Simulation summary

Crystal & Space group & System & Theory & Result \\
\hline
PdHg2Zn & Pmm2 & -1.5% biaxial strain in the (001) plane & DFT-PBEsol & volume 17.3 Å³ per atom \\
La₂GaAlO₆ & C2/m & -1% equibiaxial strain in (001) & DFT (LDA) & longest distance from Al to its first shell of neighbours 1.881 Å; strain normal to the (001) plane 0.664 % \\
alpha-NaFeO2-type lithium nickel oxide & - & in the LiMoO₂ lattice & DFT-PBE & net magnetic moment 0.25 μB per atom \\
SnSiC₂ & P3m1 & P3m1 site ordering, fraction of unlike pairs = 38% & DFT-PBE & hole mass (harmonic mean over directions) 0.506 m_e \\